Simulation summary

| compound | case | theory | d_B–O (newly formed bond, final state) [Å] |
|---|---|---|---|
| α-Al2O3(0001) hydroxylated to 15.3 bridging OH/nm² | reaction O-H* + B(OEt)3 → O-B(OEt)2* + EtOH (first ligand exchange), cell area 1.37 nm² | r²SCAN+rVV10 | 1.34 |